{"compound": "pristine Cu(100) surface", "system": "reaction ZnEt2 → ZnEt* + Et* (dissociative adsorption), 1.01 nm² cell", "method": "r2SCAN+rVV10", "zero-point vibrational energy (ZPVE) correction to the reaction energy of the product relative to the separated reactants [eV]": -0.03}
{"compound": "low-cristobalite SiO₂(101) with 4.9 F per nm²", "system": "ligand transfer F* + Htfac → tfac* + HF (tfac = trifluoroacetylacetonate), which hands tfac to a top Si atom (originally bonded to 3 O and 1 F), 1.63 nm² cell", "method": "r2SCAN+rVV10", "remark": "the product has a lower form", "reaction ZPE change, ΔZPE_rxn (separated products minus separated reactants) [eV]": -0.10}
{"compound": "Si₀.₅Ge₀.₅(100)-2×1 capped with one F per dimer atom", "system": "etch step F(g) → F (on the site's own Si), with the surface's Si-Si parted (the first reaction of F• near the Si-Ge dimer bond of (*GeF)(*Si)2SiF), at a site where one Si atom starts bonded to F at 1.59, Si at 2.35, Si at 2.36, Ge at 2.47 Å, 1.22 nm² cell", "method": "r2SCAN+rVV10", "remark": "its electronic state is in doubt; one random arrangement of the alloy", "zero-point vibrational energy correction to the reaction energy, separated reactants to product [eV]": 0.06}
{"compound": "β-Si3N4(0001) with 6.0 NH2 and 6.0 NH per nm²", "system": "reaction Ta-N-H* + TiCl4 → Ta-N-TiCl3* + HCl (next cycle's ligand exchange; following N-H* + TaCl5 → N-TaCl4* + HCl and then N-TaCl4* + NH3 → N-TaCl3(NH2)* + HCl and then N-TaCl3(NH2)* + NH3 → N-TaCl2(NH2)2* + HCl and then N-TaCl2(NH2)2* + NH3 → N-TaCl(NH2)3* + HCl and then N-TaCl(NH2)3* + NH3 → N-Ta(NH2)4* + HCl; the grafted Ta is bonded to one NH of the surface), 1.50 nm² cell", "method": "r2SCAN+rVV10", "ΔZPVE from isolated reactants to isolated products [eV]": -0.09}
{"compound": "otherwise adsorbate-free Ge(001)-(2×1)", "system": "reaction BCl2* → BCl* + Cl* (decomposition of an adsorbed fragment; the group's Cl moves to a surface Ge atom that is three or more bonds from its site, and its B atom bonds to a surface Ge atom that is bonded to its site) at neighbouring atoms of two dimers in one row (Ge-BCl2 and Ge-Cl), 2.56 nm² cell", "method": "r2SCAN+rVV10", "remark": "other bonds change too", "ZPE correction to the reaction energy [eV]": 0.00}